First-principles data

TM gives BeTe (F-43m) (+1.5% uniaxial strain along [001], other dimensions held) an energy relative to the unstrained cell of 1.540 meV/atom and a uniaxial stress, positive in tension of 1.498 GPa.
optB88-vdW predicts that SnGeSiO6 (P312, trigonal) (-4.5% biaxial strain parallel to (0001)) has an energy relative to the unstrained cell of 66.13 meV/atom and a mean in-plane stress, positive in tension of -24.68 GPa.
HSE predicts that L12 Ag3In (+1% [111] uniaxial strain) (remark: doubtful: the k-mesh, or the interpolation on it, may be too coarse) has an energy relative to the unstrained cell of 0.729 meV/atom and a uniaxial stress, positive in tension of 1.228 GPa.
AM05 gives MgBi2O6 (P42/mnm) (+1% uniaxial strain along [001]) an energy relative to the unstrained cell of 0.755 meV/atom and a uniaxial stress, positive in tension of 2.019 GPa.
r²SCAN predicts that B3 MgSe (+1.6% biaxial strain parallel to (001)) has an energy relative to the unstrained cell of 1.881 meV/atom and a mean in-plane stress, positive in tension of 0.714 GPa.
GGA-PBEsol predicts that WSe3 (Im-3, cubic) (-2% biaxial strain parallel to (001)) has an energy relative to the unstrained cell of 12.27 meV/atom and a mean in-plane stress, positive in tension of -4.836 GPa.
Tersoff (force field) predicts that zinc-blende Si0.5Ge0.5 (F-43m, cubic) (+1.5% biaxial strain parallel to (111)) has an energy relative to the unstrained cell of 5.852 meV/atom and a mean in-plane stress, positive in tension of 2.872 GPa.
r²SCAN gives Si4C3Ge (Pmm2, orthorhombic) (-1% biaxial strain parallel to (001)) (remark: doubtful) an energy relative to the unstrained cell of 2.435 meV/atom.